According to derived from HSE06, and from the study of doping limits (r2SCAN, against HSE06's band edges), CuBSeS (Cc) has a separation of the n-type and p-type Fermi-level pinning energies of 1.55 eV.

At the derived from HSE06, and from the study of doping limits (r2SCAN+rVV10, against HSE06's band edges) level, Sr<sub>4</sub>Se<sub>3</sub>S (R-3m) shows a separation of the n-type and p-type Fermi-level pinning energies of 5.02 eV.

At the derived from HSE06, and from the study of doping limits (r2SCAN+rVV10, against HSE06's band edges) level, CuAu-ordered AlGaAs<sub>2</sub> (P-4m2) shows a separation of the n-type and p-type Fermi-level pinning energies of 2.61 eV.

According to derived from HSE06, and from the study of doping limits (r2SCAN+rVV10, against HSE06's band edges), TiS3 (P21/m) has a separation of the n-type and p-type Fermi-level pinning energies of 2.76 eV.

According to derived from HSE06, and from the study of doping limits (r2SCAN+rVV10, against HSE06's band edges), InMgCuTe<sub>3</sub> (Cm) has a separation of the n-type and p-type Fermi-level pinning energies of 0.67 eV.

According to derived from HSE06, and from the study of doping limits (r2SCAN+rVV10, against HSE06's band edges), GaHg<sub>2</sub>CuSe<sub>4</sub> (I-42m) has a separation of the n-type and p-type Fermi-level pinning energies of 0.54 eV.

At the derived from HSE06+D3, and from the study of doping limits (r2SCAN+rVV10, against HSE06's band edges) level, Ga<sub>2</sub>MgSe<sub>2</sub>S<sub>2</sub> (R-3m) shows a separation of the n-type and p-type Fermi-level pinning energies of 2.05 eV.

At the derived from HSE06, and from the study of doping limits (r2SCAN, against HSE06's band edges) level, Ga<sub>5</sub>As<sub>3</sub>Te<sub>3</sub> (Cm) shows a separation of the n-type and p-type Fermi-level pinning energies of 0.54 eV.

According to derived from HSE06, and from the study of doping limits (r2SCAN, against HSE06's band edges), ilmenite-type ZnTiO3 (R-3) has a separation of the n-type and p-type Fermi-level pinning energies of 2.02 eV.

At the derived from HSE06, and from the study of doping limits (r2SCAN, against HSE06's band edges) level, wurtzite-derived magnesium germanium nitride shows a separation of the n-type and p-type Fermi-level pinning energies of 2.30 eV.

At the derived from HSE06, and from the study of doping limits (r2SCAN, against HSE06's band edges) level, Ga<sub>2</sub>SrAs<sub>2</sub> (P2/m) shows a separation of the n-type and p-type Fermi-level pinning energies of 1.76 eV.

At the derived from HSE06, and from the study of doping limits (r2SCAN, against HSE06's band edges) level, CdAg<sub>2</sub>SiTe<sub>4</sub> (I-42m) shows a separation of the n-type and p-type Fermi-level pinning energies of 0.41 eV.